1. amorphous InGaZnO4 generated with a cooling rate of 270 K/ps, Zn atom (bonded to 5 O; 3.86 Å from the defect) at an O vacancy (charge +2; the missing O was bonded to 2 In and 1 Zn; nearest metals Zn at 2.0 Å, In at 2.0 Å, In at 2.6 Å, Ga at 3.1 Å and Ga at 3.2 Å): LAK on r2SCAN geometries (remark: such values missed their lab check; a learned potential made the glass) C_Q(⁶⁷Zn) 31.4 MHz